First-principles data

Task: estimate the RPBE result for AlMg (space group R3̄m, rhombohedral).
Answer: atomic volume 20 Å^3/atom

Task: estimate the DFT (PBE) result for WCrGe2Si2 (space group Amm2) (+3% biaxial strain in the (001) plane).
Answer: cell length a 4.707 angstrom, b-axis lattice constant 4.711 angstrom, lattice constant c 7.867 angstrom, theoretical density 8.324 g cm⁻³, mean distance to the closest neighbouring atom 2.581 angstrom and shortest W–neighbor distance in the first coordination shell 2.638 angstrom